| Compound | Symmetry | System | Method | Remark | Result |
|---|---|---|---|---|---|
| alpha-GaN | - | (Zn$_{\mathrm{Ga}}$–As$_{\mathrm{N}}$) defect complex, charge 0, spin 1/2, about Cs symmetry, nucleus: Ga with 4 N at 1.93 to 1.95 Å, 5.0 Å from the atom with the most spin, mean of 2 alike | r²SCAN on HSE06 geometries | - | ⁶⁹Ga quadrupole coupling constant -5.14 MHz; spin-up minus spin-down electron count in the atom's Voronoi cell 0.004 electrons |
| beta-Ga$_2$O$_3$ | C2/m | (N$_{\mathrm{O}}$–Ge$_{\mathrm{Ga}}$) defect complex, charge +1, spin 1/2, on the Ga site with 4 O at a mean 1.84 Å and the O site with 3 Ga at a mean 1.87 Å, about C1 symmetry, nucleus: Ga with 4 O at 1.83 to 1.86 Å, 3.42 Å from the atom with the most spin | r²SCAN on HSE06 geometries | the sign means little, as η is near 1 | ⁶⁹Ga quadrupole coupling constant -16.1 MHz |